{"compound": "Li4S3OH4", "space_group": "Pm", "method": "r2SCAN meta-GGA", "ΔH_f [eV per atom]": -1.06}
{"compound": "Ti2W3", "space_group": "R-3m", "method": "DFT-LDA", "remark": "doubtful: it includes the strain energy of another functional's geometry", "ΔH_f [eV per atom]": -0.07}